Simulation summary

With r2SCAN+rVV10, we obtain for one HCl molecule in TiSi2O6 glass (min.-energy site, 1 cell, d(center–nearest atom) = 2.96 Å in pristine glass, min. contact d(H···O) = 2.02 Å) (remark: not checked against measurements; a learned potential made the glass; for the intact gas, which may also react with the glass) a solution energy (from the free gas, negative if bound) of -0.46 eV and a zero-point correction to the solution energy of 0.05 eV. Calculations on the V_Ni–N complex in Ni3Al [Pm-3m, No. 221] (N coordinated by 5 Ni, vacancy formation energy included, N from NH3 releasing H2, removed Ni referenced to elemental Ni) with r²SCAN (remark: not checked against measurements; run without spin, though r2SCAN would give the crystal moments) yield a solution energy (without zero-point energy) of 1.97 eV and a solution energy (with zero-point energy) of 1.57 eV. With PBEsol on r2SCAN geometries, we obtain for the iridium interstitial in TaN [P-62m, No. 189] (remark: not checked against measurements; may not be converged with the cell's size) a solution energy (against bulk Ir) of 7.87 eV. Calculations on the V_Si–I complex in CoSi [P213, No. 198] (7 Co and 6 Si around the I atom, energy to form the vacancy counted, I2 gas as the I source, removed Si placed in a pure Si reservoir) with PBEsol on rescaled r2SCAN geometries (remark: not checked against measurements) yield a solution energy (without zero-point energy) of 5.63 eV and a solution energy (with zero-point energy from r2SCAN) of 5.66 eV. With r2SCAN+rVV10 on rescaled r2SCAN geometries, we obtain for vacancy-trapped bromine in W [Pm-3n, No. 223] (lowest-energy W site, Br with 10 W neighbours, energy includes creating the vacancy, referenced to gaseous Br2) (remark: not checked against measurements) a solution energy (without zero-point energy) of 4.95 eV and a solution energy (with zero-point energy from r2SCAN) of 4.97 eV. Calculations on substitutional platinum on the nickel site in Ni2Al3 [P-3m1, No. 164] with RPBE on r2SCAN geometries (remark: not checked against measurements) yield a solution energy (against bulk Pt and bulk Ni) of -0.80 eV. With RPBE on rescaled r2SCAN geometries, we obtain for the V_Ti–Cl complex in TiC [Fm-3m, No. 225] (Cl in V_Ti (5 Ti, 6 C nearby), displaced host C, solution energy with vacancy formation, μ_Cl from Cl2(g), μ_Ti = elemental Ti) (remark: not checked against measurements) a solution energy (without zero-point energy) of 5.58 eV and a solution energy (with zero-point energy from r2SCAN) of 5.63 eV. With PBEsol on rescaled r2SCAN geometries, we obtain for B trapped at a vacancy of Mo in MoN [Pnma] (B next to 3 N, including the vacancy's formation, B taken from α-rhombohedral B, removed Mo referred to the pure element) (remark: not checked against measurements; the defect's cell may have distorted, which slightly raises its energy) a solution energy (without zero-point energy) of 1.95 eV. Calculations on interstitial B in AuAl2 [Fm-3m] (most stable site, B taken from B2H6 with release of H2) with PBEsol on rescaled r2SCAN geometries (remark: not checked against measurements; the lowest interstitial has a host atom off its site, which may take a high barrier to reach) yield a solution energy (without zero-point energy) of 2.69 eV and a solution energy (with zero-point energy from r2SCAN) of 2.32 eV. Calculations on substitutional calcium on the titanium site in TiSi2 [Cmcm, No. 63] (element-rich limits at μ_i = μ_i(pure element) or where a vacancy formation energy reaches zero, other compounds neglected) with optB86b-vdW on r2SCAN geometries (remark: not checked against measurements) yield a solution energy (Ti-rich, Ca from bulk Ca) of 2.14 eV and a solution energy (Si-rich, Ca from bulk Ca) of 0.45 eV. Calculations on an In atom inserted into amorphous Ga2O3 (defect charge +1, E_F at mid-gap, mean over cells (lowest-energy site in each)) with HSE06 on r2SCAN geometries (remark: not checked against measurements; a learned potential made the glass; charge or spin leaves the guest in some cells; an electronic state is unsure) yield a solution energy (against a free In atom) of -2.90 eV. Calculations on the V_Ir–P complex in IrO2 [P42/mnm, No. 136] (P uptake from PH3 with H2 evolution, at a site bordered by 6 O, counting the cost of creating the vacancy by moving one Ir to its elemental phase) with RPBE on rescaled r2SCAN geometries (remark: not checked against measurements) yield a solution energy (without zero-point energy) of -1.25 eV and a solution energy (with zero-point energy from r2SCAN) of -1.40 eV. With optB86b-vdW on r2SCAN geometries, we obtain for substitutional ruthenium on the silicon site in IrSi [Pnma, No. 62] (remark: not checked against measurements) a solution energy (against bulk Ru and bulk Si) of 3.43 eV. With RPBE on r2SCAN geometries, we obtain for interstitial Sb in WSi2 [I4/mmm] (remark: not checked against measurements; may not be converged with the cell's size; it pushes an atom of Si off its site) a solution energy (against bulk Sb) of 8.53 eV. Calculations on an Sb atom inserted into amorphous Si3N4 (charge state 0, averaged over the lowest-energy site in each cell) with DD-PBE0 on r2SCAN geometries (remark: not checked against measurements; a learned potential made the glass; charge or spin leaves the guest in some cells; the guest binds to a flaw of the glass in some cells) yield a solution energy (against a free Sb atom) of 0.66 eV. Calculations on In on Zr's site in ZrC [Fm-3m] (rich limits set by the pure elements or spontaneous vacancies, ignoring other compounds) with RPBE on r2SCAN geometries (remark: not checked against measurements) yield a solution energy (Zr-rich, In from bulk In) of 4.99 eV and a solution energy (C-rich, In from bulk In) of 4.12 eV. With r²SCAN, we obtain for substitutional rhodium on the carbon site in WC [P-6m2, No. 187] (element-rich limits at μ_i = μ_i(pure element) or where a vacancy formation energy reaches zero, other compounds neglected) (remark: not checked against measurements) a solution energy (W-rich, Rh from bulk Rh) of 7.07 eV and a solution energy (C-rich, Rh from bulk Rh) of 7.53 eV. With RPBE on r2SCAN geometries, we obtain for Ag on Al's site in NbAl3 [I4/mmm] (the lowest of the inequivalent sites, rich limits set by the pure elements or spontaneous vacancies, ignoring other compounds) (remark: not checked against measurements) a solution energy (Nb-rich, Ag from bulk Ag) of 0.43 eV and a solution energy (Al-rich, Ag from bulk Ag) of 0.99 eV. With r2SCAN+rVV10 on r2SCAN geometries, we obtain for an extra Au atom in organosilicate glass (SiCOH) with CH2 as a quarter of its bridges (defect charge +2, E_F at mid-gap, mean over cells (lowest-energy site in each)) (remark: not checked against measurements; the glass is a bond-switching model; charge or spin leaves the guest in some cells) a solution energy (against bulk Au) of 6.68 eV and a solution energy (against a free Au atom) of 2.86 eV. With PBE0-D3(BJ) on r2SCAN+rVV10 geometries, we obtain for one NH3 molecule in amorphous SiO_x (x = 1.75) in a supercell of composition Si40O70 (min.-energy site, 1 cell, d(center–nearest atom) = 2.29 Å in pristine glass, min. contact d(H···O) = 1.94 Å) (remark: not checked against measurements; the glass is a bond-switching model) a solution energy (from the free gas, negative if bound) of -0.63 eV. With r2SCAN on rescaled RPBE geometries, we obtain for vacancy-trapped phosphorus in Co [Fm-3m, No. 225] (ferromagnetic state, 12-fold Co-coordinated P, including the cost of creating the vacancy, PH3 as P source and H2 as by-product) (remark: not checked against measurements; this functional tends to overestimate metals' moments) a solution energy (without zero-point energy) of -0.10 eV and a solution energy (with zero-point energy from RPBE) of -0.31 eV. Calculations on substitutional palladium on the aluminum site in RhAl [Pm-3m, No. 221] (element-rich limits at μ_i = μ_i(pure element) or where a vacancy formation energy reaches zero, other compounds neglected) with r²SCAN (remark: not checked against measurements; may not be converged with the cell's size) yield a solution energy (Rh-rich, Pd from bulk Pd) of -0.09 eV and a solution energy (Al-rich, Pd from bulk Pd) of 1.70 eV. Calculations on substitutional platinum on the titanium site in TiB2 [P6/mmm, No. 191] (element-rich limits at μ_i = μ_i(pure element) or where a vacancy formation energy reaches zero, other compounds neglected) with r²SCAN (remark: not checked against measurements; may not be converged with the cell's size) yield a solution energy (Ti-rich, Pt from bulk Pt) of 6.12 eV and a solution energy (B-rich, Pt from bulk Pt) of 2.75 eV. With r²SCAN, we obtain for the gallium interstitial in CoSi2 [Fm-3m, No. 225] (remark: not checked against measurements; a lower, disordered structure isn't counted; it pushes an atom of Co off its site) a solution energy (against bulk Ga) of 1.70 eV. With RPBE on r2SCAN geometries, we obtain for substitutional sodium on the zirconium site in ZrSi2 [Cmcm, No. 63] (remark: not checked against measurements) a solution energy (against bulk Na and bulk Zr) of 3.35 eV. Calculations on the gallium interstitial in TiN [Fm-3m, No. 225] with r²SCAN (remark: not checked against measurements) yield a solution energy (against bulk Ga) of 10.55 eV. Calculations on an Co atom inserted into amorphous WO3 (defect charge +2, E_F at mid-gap, mean over cells (lowest-energy site in each)) with r²SCAN (remark: not checked against measurements; a learned potential made the glass; the glass settled further in some cells) yield a solution energy (against bulk Co) of -3.03 eV and a solution energy (against a free Co atom) of -7.66 eV. With RPBE on r2SCAN geometries, we obtain for substitutional hafnium on the aluminum site in V2AlC [P63/mmc, No. 194] (remark: not checked against measurements) a solution energy (against bulk Hf and bulk Al) of 0.93 eV. With optB86b-vdW on r2SCAN geometries, we obtain for substitutional germanium on the nickel site in NiSi2 [Fm-3m, No. 225] (element-rich limits at μ_i = μ_i(pure element) or where a vacancy formation energy reaches zero, other compounds neglected) (remark: not checked against measurements) a solution energy (Ni-rich, Ge from bulk Ge) of 3.69 eV and a solution energy (Si-rich, Ge from bulk Ge) of 2.71 eV. Calculations on an Zn atom inserted into amorphous HfO2 (defect charge +2, E_F at mid-gap, mean over cells (lowest-energy site in each)) with r²SCAN (remark: not checked against measurements; a learned potential made the glass; the glass settled further in some cells) yield a solution energy (against bulk Zn) of -0.27 eV and a solution energy (against a free Zn atom) of -1.74 eV. With DD-PBE0 on r2SCAN geometries, we obtain for an extra Y atom in amorphous SiOₓ with x = 1.5 (defect charge +2, E_F at mid-gap, mean over cells (lowest-energy site in each)) (remark: not checked against measurements; the glass is a bond-switching model; the glass settled further in some cells; charge or spin leaves the guest in some cells) a solution energy (against a free Y atom) of -2.68 eV. Calculations on an Ni atom inserted into amorphous Ta3N5 (defect charge +1, E_F at mid-gap, mean over cells (lowest-energy site in each)) with r2SCAN+rVV10 on r2SCAN geometries (remark: not checked against measurements; a learned potential made the glass) yield a solution energy (against bulk Ni) of -0.50 eV and a solution energy (against a free Ni atom) of -5.35 eV.